DFT results

crystal & symmetry & case & method & remark & result & measured \\
\hline
Co2 Ni1 Pd2(110) surface & No. 107 & t_film = 5.5 Å & r2SCAN & - & E_vac − EF 4.7 eV & - \\
WSb2S & C2/m & (110) surface, 6.3 Å film & r2SCAN+SOC & - & E_vac − E_VBM 4.6 eV & - \\
Nb3Ir & Pm-3n & Au substituting for Nb, 1 in 24 & PBEsol & doubtful & energy of substitution 0.8 eV & - \\
Sr2ZnSbP & Ima2 & - & HSE06 & - & mean P–neighbor distance (2 nearest neighbors) 2.523 Å & - \\
Ag1 Au2 Pd5 & No. 55 & neutral Pd vacancy (V_Pd) (site 3 of 3), 32-atom host supercell, chemical potentials taken from the elemental phases & PET-OMAD-S (machine-learned potential) & - & E_form 1.3 eV & - \\
O2 Pb1(001) surface & No. 12 & t_film = 8.4 Å & HSE06 & - & calculated electronic band gap 1.2 eV & bulk O2 Pb1 (β, P42/mnm): optical gap 1.7 eV \\
Bi2 O4 Sr1 & No. 12 & Ru on the Bi site (Ru_Bi) (site 2 of 2), 1-in-8 replacement & r2SCAN+rVV10 & - & M_tot per cell 1 Bohr magnetons; maximum local spin moment 0.585 Bohr magnetons & - \\
Hf2 In1 N1(11-20) surface & No. 160 & t_film = 4.8 Å & HSE06 & - & density of electronic states g(E) within roughly 0.2 eV on either side of the Fermi level 0.575 states/eV per atom & - \\
As1 Au1 N2 Ti4 & No. 187 & P on the As site (P_As), 1-in-4 replacement & PET-OMAD-S (machine-learned potential) & - & energy of substitution -0.6 eV & - \\
In3 Pt2 & No. 12 & - & HSE06 & - & calculated electronic band gap 0.0 eV & - \\
Ba2SrZn2Ga2 & R-3m & - & PBEsol & - & C33 17.48 GPa; C44 4.44 GPa; Poisson's ratio from the Hill-averaged bulk and shear moduli 0.284; polycrystalline longitudinal elastic wave velocity vl 2.531 km s⁻¹; shear sound speed (polycrystalline) 1.389 km s⁻¹; Debye temperature derived from elastic moduli 145.1 K & - \\
SrCu3 & P63/mmc & (11-20) surface, 10.4 Å film & r2SCAN & doubtful & density of electronic states g(E) within roughly 0.2 eV on either side of the Fermi level 0.520 states/eV per atom & - \\
Ge11 Sn1 & No. 157 & neutral Ge vacancy (V_Ge) (site 3 of 5), supercell of 36 atoms, under germanium-rich conditions & r2SCAN & - & E_form 2.2 eV & - \\
RuIr3 & P63/mmc & (10-10) surface, 9.4 Å film & PBEsol & - & E_vac − EF 5.6 eV & - \\
Cl6 Cr1 Cs2 Pb1 & No. 87 & - & AM05 & - & density of electronic states g(E) within roughly 0.4 eV on either side of the Fermi level 0.204 states/eV per atom; spin polarisation near the Fermi level 100 %; maximum local spin moment 3.520 Bohr magnetons & - \\
Ba1 Fe1 O8 S2 & No. 147 & neutral O vacancy (V_O) (4-fold site), 36 atoms per supercell & PBEsol & doubtful: the cell isn't fully relaxed & calculated largest energy gap near the Fermi level 1.551 eV; calculated HOMO-LUMO energy gap ΔEHL 0.109 eV & - \\
Br2 Cl4 Rb2 Ti1 & No. 139 & - & HSE06 & - & cell volume per atom 31 Å³/atom & - \\
Ta5 W1(100) surface & No. 65 & t_film = 13.8 Å & HISS & - & calculated electronic band gap 0.0 eV & - \\
C7 Hf5 Ti2 & No. 2 & Ta on the Hf site (Ta_Hf) (site 3 of 3), 1-in-10 replacement & r2SCAN & - & unit cell dimension a 3.218 Å; lattice parameter b 7.191 Å; cell parameter along the c axis 7.867 Å; average distance from the dopant site to its 6 nearest neighbors 2.255 Å; relative change in volume per atom -0.934 % & - \\
MnCo2Ga3 & P4/mmm & (110) surface, 5.9 Å film & r2SCAN & doubtful & density of electronic states g(E) within roughly 0.2 eV on either side of the Fermi level 0.489 states/eV per atom; spin polarisation near the Fermi level -19.20 %; maximum local spin moment 4.107 Bohr magnetons & - \\
Ca1 Sc4 Zn5(101) surface & No. 123 & t_film = 13.2 Å & r2SCAN & - & γ_surf 1.5 J/m² & - \\
Nb5 Ni4 P4 & No. 2 & Co on the Ni site (Co_Ni), 1-in-8 replacement & PBEsol & - & energy of substitution 0.2 eV & - \\
LaMnNP & P4/nmm & Ba substituting for La, 1 in 8 & HISS & doubtful: the cell isn't fully relaxed & density of electronic states g(E) within roughly 0.4 eV on either side of the Fermi level 0.134 states/eV per atom; spin polarisation near the Fermi level 18.21 %; M_tot per cell 29.08 Bohr magnetons; maximum local spin moment 3.916 Bohr magnetons & - \\
In2GaTe3 & P-3m1 & Si substituting for Ga, 1 in 4 & r2SCAN+rVV10 & - & density of electronic states g(E) within roughly 0.4 eV on either side of the Fermi level 0.420 states/eV per atom & - \\